Computed values

Compound & Theory & Result \\
\hline
O* on Au(111) & the mean of r2SCAN and BEEF-vdW & O adsorption energy at 1/4 ML coverage -0.0502 eV; work function shift at 1/4 ML coverage 0.66 eV; ω$_⊥$ of adsorbed O at θ = 1/4 ML 366 cm⁻¹; energy of interchanging the first and second layers of the O-covered surface 0.00 eV/atom \\
chemisorbed O on 1 ML Mo/Pt(111) & r2SCAN & O adsorption energy at 1/4 ML coverage -4.36 eV; differential E$_{ad}$ of O (θ from 1/4 to 1/2 ML) -4.43 eV; differential adsorption energy of oxygen on going from 1/2 to 1 monolayer -4.02 eV; work function shift at 1/4 ML coverage -0.19 eV; ω$_⊥$ of adsorbed O at θ = 1/4 ML 514 cm⁻¹ \\
chemisorbed oxygen on two monolayers of Pb on Y(0001) at -4.5% strain & PET-MAD (a learned potential) & O adsorption energy at 1/4 ML coverage -2.71 eV; differential E$_{ad}$ of O (θ from 1/4 to 1/2 ML) -2.55 eV; differential adsorption energy of oxygen on going from 1/2 to 1 monolayer -2.56 eV; ω$_⊥$ of adsorbed O at θ = 1/4 ML 185 cm⁻¹ \\
O adsorbed on monolayer Al on Cu/Ni(111) under +1.7% strain & PET-MAD (a learned potential) & O adsorption energy at 1/4 ML coverage -4.93 eV; differential E$_{ad}$ of O (θ from 1/4 to 1/2 ML) -4.61 eV; differential adsorption energy of oxygen on going from 1/2 to 1 monolayer -4.32 eV; ω$_⊥$ of adsorbed O at θ = 1/4 ML 450 cm⁻¹ \\
chemisorbed O on 1 ML Tc/Ru(0001) & r2SCAN & O adsorption energy at 1/4 ML coverage -3.72 eV; differential E$_{ad}$ of O (θ from 1/4 to 1/2 ML) -3.47 eV; differential adsorption energy of oxygen on going from 1/2 to 1 monolayer -2.95 eV; work function shift at 1/4 ML coverage 0.10 eV; ω$_⊥$ of adsorbed O at θ = 1/4 ML 523 cm⁻¹ \\
O on Pd(111) under -2.7% strain & PET-MAD (a learned potential) & O adsorption energy at 1/4 ML coverage -2.07 eV; differential E$_{ad}$ of O (θ from 1/4 to 1/2 ML) -1.29 eV; differential adsorption energy of oxygen on going from 1/2 to 1 monolayer 0.22 eV; ω$_⊥$ of adsorbed O at θ = 1/4 ML 487 cm⁻¹ \\
oxygen chemisorbed on a one-atom-thick rhodium overlayer on the (0001) face of ruthenium at +4 percent strain & HSE06 & O adsorption energy at 1/4 ML coverage -2.13 eV; work function shift at 1/4 ML coverage 0.50 eV \\
oxygen on a monolayer of Pt on Zn on Pt(111) at +3% strain & PET-MAD (a learned potential) & O adsorption energy at 1/4 ML coverage -1.88 eV; differential E$_{ad}$ of O (θ from 1/4 to 1/2 ML) -1.06 eV; differential adsorption energy of oxygen on going from 1/2 to 1 monolayer 0.304 eV; ω$_⊥$ of adsorbed O at θ = 1/4 ML 425 cm⁻¹ \\